| Compound | Space group | System | Theory | Result |
|---|---|---|---|---|
| Ta5Ge | Cmmm | on the lattice of Ta5Sn | PBEsol | softest optical mode frequency at q = 0 (negative if unstable) 31.41 cm⁻¹ |
| PbCdSe2 | P4/mmm | - | SCAN+rVV10 | near-Fermi-level density of states (DOS, window half-width ≈ 0.2 eV) 0.137 states/eV per atom |